Computed values

## monoclinic NaSbSe2 [C2/c, monoclinic]
r²SCAN+rVV10 results
hole mass (at 2° from a): 0.19 m_e
hole mass (along b): 0.26 m_e
hole mass (at 2° from the normal to the ab plane): 0.81 m_e

## CuCrHfS4 [P2/m]
r2SCAN results
hole mass (at 4° from [101]): 0.18 m_e
hole mass (at 6° from [10−1]): 1.1 m_e
hole mass (along b): 1.1 m_e

## tetragonal Li2PbMgO4 [I-4m2, tetragonal]
r2SCAN results
hole mass (in the ab plane): 2.1 m_e
hole mass (along c): 2.2 m_e

## InGaSnF6 [P3m1]
r²SCAN+rVV10 results
hole mass (in the ab plane): 3.7 m_e
hole mass (along c): 5.5 m_e

## triclinic CsTi(SO4)2 [P-1, triclinic]
r²SCAN+U results
hole mass (at 6° from the normal to the ac plane): 6.1 m_e
hole mass (at 6° from a): 21 m_e

## monoclinic Ca2AgSbO6 [P21/m, monoclinic]
r2SCAN results
hole mass (at 10° from [10−1]): 1.9 m_e
hole mass (along b): 7.9 m_e
hole mass (at 14° from [101]): 11 m_e

## Li3Ce2PuS6 [C2/m]
r2SCAN results
hole mass (along b): 22 m_e
hole mass (along a): 33 m_e

## Ac2PuH8 [Immm]
r2SCAN results
hole mass (along a): 5.1 m_e
hole mass (along c): 6.0 m_e
hole mass (along b): 17 m_e